DFT results

Cs5CuSbAs (space group R3m) | EV93 | mean electron mass 0.50 electron masses